Q: What does scalar-relativistic r2SCAN give for the isolated neutral C–As diatomic system (for the lowest-energy unrestricted determinant found)?
A: The mean-square total spin ⟨S²⟩ at a distance of 0.4 Å is 0.75, the mean-square total spin ⟨S²⟩ at a distance of 0.45 Å is 0.75, the mean-square total spin ⟨S²⟩ at a distance of 0.5 Å is 0.75, the mean-square total spin ⟨S²⟩ at a distance of 0.6 Å is 0.75, the mean-square total spin ⟨S²⟩ at a distance of 0.7 Å is 0.75 and the mean-square total spin ⟨S²⟩ at a distance of 0.8 Å is 0.75.